Simulation summary

Crystal  System  Theory  Remark  Result
amorphous InGaZnO4 (cooled at 270 K/ps)  O atom (bonded to 1 In, 1 Ga and 1 Zn; 3.63 Å from the defect) at an O vacancy holding one H (charge -1; as H on metal; the missing O was bonded to 2 In, 1 Ga and 1 Zn; nearest metals Zn at 1.8 Å, In at 1.8 Å, Ga at 1.9 Å, In at 2.7 Å and Ga at 3.3 Å)  DFT-r2SCAN  such values missed their lab check; a learned potential made the glass; it may ionize in a larger cell; metals trap two of the electrons, and in HSE06 such forms are almost never as stable as charge +1; includes a lasting rearrangement of the glass  nuclear quadrupole coupling constant C_Q of ¹⁷O 4.57 MHz; electric field gradient asymmetry parameter 0.16
α-cristobalite SiO<sub>2</sub> (101) with silanol number α<sub>OH</sub> = 4.9 nm⁻² (single silanols)  C atom (in C7H12NZr; bonded to H, 2 C and Zr; one of 5 alike) of the adsorbed product of the step O-Zr(C5H5)(NMe2)2* → O-ZrH(C5H5)(NMe2)* + MeN=CH2 (earlier: ZrCp(NMe2)3 binds at O-H and loses NMe2 as HNMe2), surface coverage 0.61 nm⁻²  r2SCAN+rVV10  the product may have lower forms  carbon–hydrogen bond length 1.08 Å; smallest bond length d(C–C) 1.41 Å; d<sub>max</sub>(C–C) 1.42 Å; carbon–zirconium bond length 2.52 Å; perpendicular height above the outermost heavy atom of the adsorbate-free substrate 1.8 Å